{"compound": "rhombohedral ordered Ga2.5Al0.5N2P", "space_group": "R3, rhombohedral", "method": "PET-OMAD-S (machine-learned potential)", "formation energy [eV per atom]": -0.44}
{"compound": "cubic BeMg3S4", "space_group": "P-43m, cubic", "method": "LDA", "conduction-band effective mass [mₑ]": 0.42}